DFT results

Within r²SCAN+rVV10, tetragonal KCaP (P4/nmm, tetragonal) is found to have a volumetric mass density of 1.98 g/cm3, an energy relative to competing phases of -60 meV per atom and a cohesive energy per atom of 3.20 eV/atom.
Within Quantum ESPRESSO (PBE, equivalent core), the H–Si–NH–Si(O)(O)–PH2 surface dimer (ε = −1%) is found to have a N 1s BE shift of -0.15 eV.
Within PBE, the Al Σ11(113) GB with B and C solutes is found to have an E_GB of -0.321 J/m², a GB segregation energy of -0.637 eV per solute, a segregation energy E_seg of the most weakly bound solute atom of -0.707 eV and a grain boundary expansion of 0.332 Å.
strained Si(111) (−1%) functionalized with ⅔ monolayer of H and ⅓ monolayer of Br was studied in our DFT code (LDA), where its energy change upon grafting equals -0.268 eV per site, its ionization potential equals 5.11 eV and its electron affinity equals 4.73 eV.
cubic NaAu4Pb (F-43m, cubic) was studied in r2SCAN, where its volumetric mass density equals 13.53 g/cm3, its cohesive energy per atom equals 3.12 eV/atom and its N(E_F) equals 0.603 per eV per atom.
Within r²SCAN+rVV10, the (112) surface of YPd2P2 (I4/mmm) is found to have a surface energy σ of 1.24 J/m².
Within r2SCAN, orthorhombic AcInGe (Imma, orthorhombic) is found to have a ΔH_f of -0.69 eV/atom.
Within r2SCAN, tetragonal Th3O4Se2 (I4/mmm, tetragonal) is found to have a ΔH_f of -3.55 eV/atom.
Within r²SCAN+rVV10, tetragonal CsTiPt5Pb2 (P4/mmm, tetragonal) is found to have a net magnetic moment μ of 0.00 μ_B/atom.
Within our DFT code (PBE-D3), Cu on B in FER-type silica with 0 Ge is found to have a CO binding energy of 171 kJ/mol, a CO2 binding energy of 40.9 kJ/mol, a density (calc.) of 1.96 g/cm3 and a pore limiting diameter of 3.3 Å.
Within r²SCAN+rVV10, tetragonal CsMo2As2 (I4/mmm, tetragonal) is found to have a net magnetic moment μ of 0.00 μ_B/atom.
monoclinic Na2MgZnH6 (P21/c, monoclinic) was studied in r2SCAN, where its net magnetic moment μ equals 0.00 μ_B/atom.
Within r2SCAN, tetragonal Ca2Sc2Ru3H2 (I4/mmm, tetragonal) is found to have a net magnetic moment μ of 0.00 μ_B/atom.
Within our DFT code (LDA, rigid bands), F|Ge1Si1|H at +0.9% strain with 15×10¹² electrons per cm² is found to have a Stark shift of the band gap of 24 meV.
Within r2SCAN, rhombohedral BaPoO3 (R-3, rhombohedral) is found to have a net magnetic moment μ of 0.00 μ_B/atom.
H–Si–NH–Si–OH dimers at −1% strain was studied in Quantum ESPRESSO (PBE, equivalent core), where its O 1s BE shift equals 0.35 eV and its Si 2p CLS (left atom) equals 0.95 eV.